First-principles data

Task: estimate the GGA-PBEsol result for Hg substituting for Al (site 6 of 6) in Al2O3 (Pm) (1 in 12).
Answer: net spin moment of the cell 1 μB and largest spin moment on one atom 0.238 μB

Q: What does DFT-LDA give for substitutional selenium on the tellurium site (next to 1 Bi and 5 Sn) in Sn4BiTe5 (No. 87) (1/15 substitution)?
A: The substitution energy is -0.16 eV.

Q: What does HSEsol give for the (10-10) surface of dihafnium silicide (Hf2Si) (No. 189) (t_film = 18.8 Å) (remark: doubtful: it includes the strain energy of another functional's geometry)?
A: The surface energy is 2.46 J/m².

Q: What does PBEsol+DMFT give for B2 RuAl (Pm-3m)?
A: The largest lasting moment of a d shell in the paramagnet is 0.132 μB, the largest instantaneous moment of a d shell is 1.411 μB and the mass enhancement of the quasiparticles is 1.209.

Task: estimate the BEEF-vdW result for a (110)-cut slab of MnPtCuAl (approximately 11 Å thick).
Answer: magnetic moment 0.97 μB per atom

Q: What does HSEsol give for La3Pt2NiSn3 (10-10) (No. 189) (t_film = 13.1 Å)?
A: The density of states within about 0.2 eV of the Fermi level is 0.407 states/eV per atom.

Q: What does DFT-LDA give for Hf2ZrNbN4 (11-20) (No. 166) (t_film = 6.3 Å)?
A: The density of states within about 0.2 eV of the Fermi level is 0.483 states/eV per atom.

Q: What does HSE give for the (001) surface of Ba2CoN2 (I4/mmm) (19.0 Å film)?
A: The largest spin moment on one atom is 0.935 μB.